Within r²SCAN+rVV10, the reaction PH3(g) → PH2* + H* (dissociative adsorption) at the two atoms of one dimer (bare Si and bare Si) on clean Si(001)-2×1, with one Sb atom just under the site (2.36 nm² cell) is found to have a length of the newly formed P-Si bond in the product of 2.27 Å and a length of the newly formed H-Si bond in the product of 1.49 Å.
Within HSE06-D3(BJ)//r²SCAN+rVV10, the etch step (*Si)2(*SiH)SiH + H(g) → (*Si)(*SiH)SiH2 + *Si• (H• breaking the Si-Si back bond) on Si(100)-(2×1), with one H on each dimer atom (1.18 nm² cell) (remark: not checked against measurements) is found to have a ΔE from the separated reactants to the product of -0.92 eV.
trifluoroacetylacetone (enol) adsorbed on bare RuAl(110) (not dissociated, surface concentration 1.00E14 cm-2) was studied in vdW-DF2 (remark: the same calculation in r2SCAN+rVV10 missed its lab check), where its adsorption energy E_ads (negative = exothermic) equals -0.74 eV.
the splitting of an adsorbed C2H2 molecule into 2 CH adspecies on Ru(0001) was studied in RPBE//rev-vdW-DF2, where its reaction barrier measured from the adsorbed reactant equals 0.79 eV and its transition-state energy relative to the gas-phase reactant equals -1.64 eV.
the gas-phase reaction B(OMe)3 → B(OMe)2 + OMe was studied in ωB97M(2)//PBE0-D3(BJ) (remark: not checked against measurements), where its bond strength as the dissociation enthalpy at T = 298 K equals 564.0 kJ/mol.
chlorine substituting for oxygen in amorphous indium gallium oxide with In:Ga = 1:5 (in place of an O atom that had two Ga neighbors at 1.85 and 1.86 Å and one In neighbor at 2.18 Å) was studied in HSE (remark: a learned potential made the glass; not checked against measurements; one site in one model; includes a lasting rearrangement of the glass), where its (1+/1-) charge transition level below the CBM equals -0.55 eV.
A surface Ti atom (bonded to 5 N, and to O of the adsorbate; 0.1 Å above the adsorbate-free surface's top heavy atom; one of 2 alike) beside intact adsorbed O2 on bare TiN(100) (coverage 0.86 per nm²) was studied in PBEsol ΔSCF on r²SCAN+rVV10 geometries (remark: its lab check passed, but had no case like this), where its Ti 2p3/2 binding energy shift relative to the substrate peak equals 0.44 eV.
Sb on Ga's site in zinc-blende GaAs (F-43m) (charge 0, atom: Sb with 4 As at 2.69 to 2.74 Å, part of the defect) was studied in r²SCAN ΔSCF (remark: such values missed their lab check, which had only other elements; one k-point can split like atoms by about 0.3 eV), where its Sb 3d core-level binding energy shift relative to substitutional Sb on the Ga site in charge state +2 equals -1.65 eV, its initial-state contribution to the Sb 3d core-level shift relative to substitutional Sb on the Ga site in charge state +2 equals -1.66 eV and its final-state screening term in ΔE_B(Sb 3d) relative to Sb_Ga(q = +2) equals 0.01 eV.
Within r²SCAN+rVV10 on rescaled rev-vdW-DF2 geometries, outward hopping of H at the Sc termination of ScSi(010) (axes c < a < b, 1.7 H atoms/nm², from its most stable site 2.15 to 4.3 Å deep to that up to 2.15 Å deep) (remark: not checked against measurements; run without spin, though it may be magnetic) is found to have a zero-point-exclusive overall barrier height of 0.96 eV.
In-doped Cu(111)/bcc Ta(110) coincidence interface (interfacial solute density of one atom per 0.78 nm², 14:10 surface cells in coincidence at 10.2°, tantalum layer strained by 3.1% and -2.7%) was studied in r²SCAN (remark: not checked against measurements; an idealized interface, with no sites tried inside the Ta; the conductor would break within itself first), where its FS segregation energy on the Ta side of the fracture (reference: substitutional solute in bulk Cu, negative = bound) equals -0.80 eV.
Within harmonic transition-state theory on RPBE//rev-vdW-DF2, breakdown of CH2C(CH)OH already adsorbed on iridium (111) into CH2COH* and CH* is found to have a log10 of the rate constant of the forward reaction in s⁻¹ at 200 °C of 7.2, a log10 of the rate constant of the forward reaction in s⁻¹ at 300 °C of 8.2, a log10 of the rate constant of the forward reaction in s⁻¹ at 400 °C of 8.9 and a lg(k_rev/s⁻¹) at 300 °C, site-normalised, unit coverages of 3.0.
Within rev-vdW-DF2//r²SCAN+rVV10, octafluorocyclobutane adsorbed on fluorinated monoclinic HfO2(-111), with 18.3 F per nm² (coverage 0.76 per nm², intact) (remark: not checked against measurements; the surface is metastable, as it has a lower form) is found to have an adsorption energy E_ads (negative = exothermic) of -0.29 eV.
Within RPBE on rescaled rev-vdW-DF2 geometries, outward diffusion of O at the Si-terminated tetragonal MoSi2(112) surface (1.2 O atoms/nm², from its most stable site 2.15 to 4.3 Å deep to that up to 2.15 Å deep) (remark: not checked against measurements) is found to have a zero-point-exclusive overall barrier height of 0.24 eV.
Within DD-RSH-CAM, Cl at an interstitial site in dysprosia (Ia-3) is found to have a d_NN(Cl–O) at q = +1 of 1.77 Å.
Within ωB97M-V//ωB97X-D3(BJ), gaseous Ir(EtCp)(C2H4)2 (name: (ethylcyclopentadienyl)bis(ethylene)iridium) (remark: the ion is at best metastable) is found to have a C 2p character of the excess-electron orbital in the relaxed anion of 48 %, an Ir 5d character of the excess-electron orbital in the relaxed anion of 39 %, a residual weight of the relaxed anion's extra-electron orbital after projecting out the occupied free-atom shells of 5 % and a r_rms of the extra electron's orbital in the relaxed anion of 2.3 Å.
the surface reaction Al(CH3)2Cl_ads → Al(CH3)Cl_ads + CH3_ads at the Al/Ir-terminated (110) surface of IrAl was studied in RPBE//rev-vdW-DF2 (remark: only an estimate, as no saddle converged), where its reaction barrier measured from the adsorbed reactant equals 0.04 eV and its transition-state energy relative to the gas-phase reactant equals -0.83 eV.
Within transition-state theory on optB88-vdW//r²SCAN+rVV10, the reaction Zr(NMe2)4 → C8H23N4Zr* + H* (by C-H scission; Zr(NMe2)4 = tetrakis(dimethylamido)zirconium) at a full inhibitor layer of acetylacetone (enol) (bound by Hacac → C5H7O2* + ½ H2; 2.7 per nm²) on bare tungsten(110) (surface cell area 1.48 nm², p = 10 Pa) (remark: not checked against measurements; an unconfirmed saddle; with estimated vibrations) is found to have an Arrhenius parameter E_a for the rate constant from the adsorbed state at 250 °C of 1.80 eV, a log10 k_fwd (k_fwd in s⁻¹, adsorbed reactant) at 250 °C of -9.4 and a log10 γ (γ = reaction probability per collision) at 250 °C of -20.4.
Substitutional Os on the Ga site in IGZO (P2/m) (Ga and Zn ordered in rows, charge +2, spin 1/2, about Cs symmetry, nucleus: In with 6 O at 2.15 to 2.28 Å, 3.72 Å from the atom with the most spin) was studied in DD-PBE0 on HSE06 geometries (remark: the isotropic part lacks core polarization), where its ¹¹⁵In isotropic hyperfine constant equals -5.71 MHz and its ¹¹⁵In dipolar hyperfine coupling T (A∥ = A_iso + 2T) equals -0.11 MHz.
Within r²SCAN+rVV10, BCl3 adsorbed on Cl-terminated Ge(100)-(2×1) with one Cl per dimer atom (not dissociated, surface concentration 0.78E14 cm-2) (remark: not checked against measurements) is found to have an adsorption energy E_ads (negative = exothermic) of -0.25 eV.
the gas-phase ion-pair formation e⁻ + HfCp(NMe2) → Hf(NMe2)⁺ + Cp⁻ + e⁻ was studied in r²SCAN-D4//ωB97X-D3(BJ) (remark: not checked against measurements), where its thermochemical threshold E_th(0 K) equals 8.36 eV.
a neutral Cl atom interacting with a neutral Mo atom in vacuum (energies in the center-of-mass system, collision at zero impact parameter, lowest state found) was studied in scalar-relativistic r²SCAN (remark: not checked against measurements), where its classical turning point at 1 eV equals 1.734 Å, its classical turning point at 3 eV equals 1.667 Å, its classical turning point at 10 eV equals 1.516 Å, its classical turning point at 30 eV equals 1.302 Å, its classical turning point at 100 eV equals 1.032 Å and its classical turning point at 300 eV equals 0.795 Å.
Within PBE0-D3(BJ), gaseous TiCl2(NH2)2 is found to have a permanent electric dipole moment of 3.44 D, an ε_HOMO of -7.93 eV, a calculated frontier orbital energy gap of 5.63 eV, a zero-point energy (ZPE) of 137.9 kJ/mol, a standard absolute molar entropy, 298 K of 382 J/(mol K) and a wavenumber of the strongest IR-active mode in the harmonic approximation of 545 1/cm.
the gas-phase reaction Ru(tmm)(CO)2 + Si(OH)3(Si(OH)3) → Ru(Si(OH)3)2(tmm)(CO)2 (second reactant: a molecular model of an oxygen vacancy, which is an Si-Si bond; surface modeled: silica; tmm: trimethylenemethane) was studied in ωB97M-V//ωB97X-D3(BJ) (remark: not checked against measurements), where its enthalpy of reaction at 298 K equals -189.1 kJ/mol, its free enthalpy of reaction Δ_rG at 100 °C and 1 bar equals -104.8 kJ/mol, its free enthalpy of reaction Δ_rG at 200 °C and 1 bar equals -82.3 kJ/mol, its free enthalpy of reaction Δ_rG at 300 °C and 1 bar equals -59.8 kJ/mol and its free enthalpy of reaction Δ_rG at 400 °C and 1 bar equals -37.5 kJ/mol.
N_O in amorphous In-Ga-Zn-O (In:Ga:Zn = 2:2:1) (oxygen position formerly bound to gallium (1.86 Å) and indium (2.09, 2.23 Å), electron chemical potential at the CBM, atomic references ½N2 and ½O2) was studied in HSE06 (relaxed in HSE06) (remark: a learned potential made the glass; not checked against measurements, and a related check on crystals missed; one site in one model), where its energy required to form the defect in charge state 0 equals 4.49 eV and its energy required to form the defect in charge state -1 equals 3.69 eV.